First-principles data

r²SCAN on r²SCAN+rVV10 geometries run on hydroxylated α-Al2O3(0001), with 15.3 bridging OH per nm², surface O atom (bonded to H and 2 Al, and to Hf of the adsorbate; donating 2 H bonds to O; level with the adsorbate-free surface's top heavy atom; one of 3 alike) beside intact adsorbed HfF4, coverage 0.73 per nm² finished: Bader charge of O (ground state) = -1.50 e, Bader charge of O (with the core hole, counting its charge) = -0.92 e, range of the initial-state O 1s shifts over the like atoms (highest less lowest) = 0.06 eV
r²SCAN on r²SCAN+rVV10 geometries run on hydroxylated monoclinic HfO2 (-111) facet with 2.3 terminal OH and 2.3 μ-OH groups per nm², O atom (bonded to N, and to Hf of the surface) of intact adsorbed N2O, surface coverage 0.76 nm⁻² finished: Bader charge of O (ground state) = -0.42 e
r²SCAN run on TaN (P-62m), O trapped at a vacancy of N, O next to 5 Ta finished: Bader charge of O = -1.36 e, Bader volume of O = 9.3 Å³
r²SCAN run on beta-gallium(III) oxide, point defect Sb(Ga), charge 0, on the Ga site with 6 O at 1.94 to 2.07 Å, atom: O with 2 Ga at 1.82 Å and 1 Sb at 2.15 Å, 2.1 Å from the defect finished: Bader charge of O (ground state) = -1.32 e, change in the Bader charge of O (from the perfect crystal) = -0.02 e
r²SCAN on r²SCAN+rVV10 geometries run on Ru(0001) with one hcp-bound O atom per four top-layer Ru atoms (2×2 periodicity), surface O atom (bonded to 3 Ru, and to Al of the adsorbate; 0.1 Å above the adsorbate-free surface's top heavy atom) beside intact adsorbed AlEt3, surface coverage 0.99 nm⁻² finished: Bader charge of O (ground state) = -1.15 e, Bader charge of O (with the core hole, counting its charge) = -0.80 e
r²SCAN run on IGZO (P2/m), F(i)-F(i), defect of net charge 0 at the O position 1.89–1.90 Å from 2 Ga atoms and 1.99–2.34 Å from 2 Zn atoms, row-wise Ga/Zn order finished: Bader charge of O (one atom 3.5 Å from the defect's centre) = -1.29 e, Bader charge of O (one atom 3.9 Å from the defect's centre) = -1.30 e, Bader charge of O (one atom 5.2 Å from the defect's centre) = -1.31 e
r²SCAN on r²SCAN+rVV10 geometries run on non-crystalline SiO2 carrying 4.1 OH per nm² of surface, surface O atom (bonded to Si, and to Hf of the adsorbate; 0.4 Å below the adsorbate-free surface's top heavy atom) beside the adsorbed product of the step O-H* + Hf(NEtMe)4 → O-Hf(NEtMe)3* + HNEtMe, surface coverage 0.69 nm⁻² (remark: one small patch, and a learned potential made the glass; the surface is metastable, as it has a lower form; the product may have lower forms) finished: Bader charge of O (ground state) = -1.49 e, Bader charge of O (with the core hole, counting its charge) = -0.84 e
r²SCAN run on baddeleyite (zirconium dioxide), C(O)-Mg(Zr), charge +2, on the O site with 3 Zr at 2.05 to 2.16 Å, atom: O with 1 C at 1.31 Å, 1 Mg at 2.22 Å and 2 Zr at 2.47 to 2.65 Å, 1.3 Å from the defect finished: Bader charge of O (ground state) = -1.32 e, change in the Bader charge of O (from the perfect crystal) = -0.02 e
r²SCAN on r²SCAN+rVV10 geometries run on half-monolayer (2×1) phase of O in triply coordinated sites on Mo(110), O atom (bonded to C, and to 2 Mo of the surface) of intact adsorbed CO2, surface coverage 0.89 nm⁻² finished: Bader charge of O (ground state) = -1.12 e, Bader charge of O (with the core hole, counting its charge) = -0.74 e, adsorbate's gain of Bader electrons with the core hole (which overstates the charge transfer) = 0.74
r²SCAN run on disilicon dinitride oxide (Cmc2_1), O(N)-O(N), charge state -2 (remark: the vacancy's electrons may be shared out unevenly) finished: Bader charge of O (one atom 3.8 Å from the defect's centre) = -1.64 e, Bader charge of O (one atom 3.9 Å from the defect's centre) = -1.64 e, Bader charge of N (one atom 4.0 Å from the defect's centre) = -2.28 e, Bader charge of N (one atom 4.1 Å from the defect's centre) = -2.31 e, Bader charge of Si (one atom 4.2 Å from the defect's centre) = 3.12 e
r²SCAN on r²SCAN+rVV10 geometries run on clean (111) surface of copper, O atom (bonded to 2 H, and to Cu of the surface) of intact adsorbed H2O, surface coverage 1.14 nm⁻² finished: Bader charge of O (ground state) = -1.25 e, Bader charge of O (with the core hole, counting its charge) = -1.40 e, adsorbate's gain of Bader electrons with the core hole (which overstates the charge transfer) = 0.53
r²SCAN run on HZO (Pc), C(O)-Si(Hf), polar orthorhombic phase, alternating Hf/Zr (001) layers, charge state -2, O site coordinated by 2 Hf (2.13–2.25 Å) and 2 Zr (2.13–2.26 Å) finished: Bader charge of O (one atom 3.6 Å from the defect's centre) = -1.32 e, Bader charge of O (one atom 3.9 Å from the defect's centre) = -1.33 e, Bader charge of Hf (one atom 4.0 Å from the defect's centre) = 2.65 e, Bader charge of Zr (one atom 4.1 Å from the defect's centre) = 2.66 e
r²SCAN run on zincite (zinc(II) oxide), point defect Li(i), charge +1, atom: O with 1 Li at 1.92 Å and 4 Zn at 2.01 to 2.05 Å, 1.9 Å from the defect finished: Bader charge of O (ground state) = -1.32 e, change in the Bader charge of O (from the perfect crystal) = -0.05 e
r²SCAN on r²SCAN+rVV10 geometries run on 4H-SiC(0001) surface with one OH bonded to each topmost Si atom, surface O atom (bonded to C and Si; 1.1 Å below the adsorbate-free surface's top heavy atom) beside reacted F2 (split into F (on Si) and HF (with H from the slab, with no bond to the surface)), surface coverage 1.02 nm⁻² (remark: an idealized termination; other products may be lower) finished: Bader charge of O (ground state) = -1.35 e, Bader charge of O (with the core hole, counting its charge) = -0.81 e
r²SCAN on r²SCAN+rVV10 geometries run on β-Si3N4(0001) surface with 6.0 NH2 and 6.0 NH groups per nm², O atom (in a molecule with no bond to the surface; bonded to H and C; donating an H bond to N) of intact adsorbed acetic acid, surface coverage 0.67 nm⁻² finished: Bader charge of O (ground state) = -1.26 e, Bader charge of O (with the core hole, counting its charge) = -0.73 e, adsorbate's gain of Bader electrons with the core hole (which overstates the charge transfer) = 0.15
r²SCAN on r²SCAN+rVV10 geometries run on bare (001) surface of C54-TiSi2, O atom (bonded to Mo, and to Si and Ti of the surface) of intact adsorbed MoO2Cl2, surface coverage 0.64 nm⁻² (remark: the thin slab distorts; the surface is metastable, as it has a lower form; partly dissociated, with a bond stretched by over 18%; at best metastable, as a reacted form is lower) finished: Bader charge of O (ground state) = -1.39 e, Bader charge of O (with the core hole, counting its charge) = -0.90 e, adsorbate's gain of Bader electrons with the core hole (which overstates the charge transfer) = 0.63
r²SCAN run on monoclinic HfO2(010) between W(110) electrodes with 5.6 more O per nm², added O atom (bonded to 5 W at 1.96 to 2.32 Å; 3.5 Å into the electrode from the electrode's outer plane) at interstitial O (3.5 Å into the electrode from the electrode's outer plane) in a stack (remark: one small model of the interface) finished: Bader charge of O (ground state) = -1.32 e
r²SCAN run on cubic indium(III) oxide, point defect Na(In), q = 0, 6-fold coordinated In site, host In–O bond lengths 2.13–2.23 Å finished: Bader charge of O (mean over 2 atoms 2.2 Å from the defect's centre, the lower in value of 2 sorts there) = -1.29 e, Bader charge of O (mean over 2 atoms 2.2 Å from the defect's centre, the higher in value of 2 sorts there) = -0.73 e, Bader charge of O (mean over 2 atoms 2.3 Å from the defect's centre) = -1.29 e, Bader charge of In (mean over 4 atoms 3.2 Å from the defect's centre) = 1.94 e, Bader charge of In (mean over 2 atoms 3.4 Å from the defect's centre) = 1.88 e, Bader charge of O (mean over 2 atoms 3.7 Å from the defect's centre) = -1.29 e